DFT results

## a-InGaZnO4 (6.9 OH/nm²), C atom (in CH3Al; bonded to 3 H and Al) of the adsorbed product of the step O-H* + O-AlMe2* → (O)2AlMe* + CH4 (earlier: AlMe3 monomer binds at O-H and loses Me as CH4), 0.86 nm⁻² coverage
PBEsol ΔSCF on r2SCAN+rVV10 geometries results
remark: its lab check passed, but had no case like this; one small patch, and a learned potential made the glass; the surface is metastable, as it has a lower form; the product may have lower forms
C 1s binding energy (referenced to the vacuum level of the adsorbate-free surface, calibrated to one measured line): 287.97 eV